{"formula": "Fd-3m LaRh2(110) on Fm-3m Co2MnSi(110)", "xc": "r2SCAN+rVV10", "work of separation [J/m²]": 3.61, "shortest distance across [Å]": 2.34, "contact potential [eV]": -0.87}
{"formula": "BaPdS2 (010) [Cmcm] on top of Ca3SiO (110) [Pnma]", "xc": "r2SCAN+rVV10 with HSE06 band edges", "valence offset (film less substrate) [eV]": -1.19, "conduction offset (film less substrate) [eV]": -0.55}
{"formula": "SrTiO3/PbZr0.5Sn0.5O3 on KTaO3(001)", "xc": "a dielectric-dependent hybrid + SOC", "remark": "this method failed a lab check: barrier for electrons", "electron barrier from the first layer into the second [eV]": 0.089}
{"formula": "F-43m ZnTe(110) on I41/amd TiO2(101)", "xc": "r2SCAN+rVV10", "work of separation [J/m²]": 0.23, "shortest distance across [Å]": 2.84, "interface dipole [eV]": -0.28}